DFT results

1. monoclinic zirconium oxide (space group P2_1/c), Cl_{O}–Sc_{Zr}, charge -1, spin 1/2, on the O site with 3 Zr at a mean 2.09 Å, about C1 symmetry, nucleus: Zr with 6 O at 2.11 to 2.28 Å and 1 Cl at 2.44 Å, with the most spin: DFT-HSE06 (remark: hardly checked against measurements for such a metal; much of the isotropic part may be the PAW potential's error; the isotropic part is numerically unsure by about 3 MHz; the orbital term is left out, and may be large; the isotropic part lacks core polarization) a_iso(⁹¹Zr) 59.7 MHz
2. hafnium zirconate (space group Pc), Ta_{Hf}, polar orthorhombic phase, Hf and Zr in alternate (001) planes, charge 0, spin 1/2, about C1 symmetry, nucleus: Zr with 7 O at 2.04 to 2.26 Å, 3.92 Å from the atom with the most spin: DD-PBE0 on HSE06 geometries (remark: hardly checked against measurements for such a metal; the isotropic part is numerically unsure by about 3 MHz; the isotropic part lacks core polarization) a_iso(⁹¹Zr) -3.78 MHz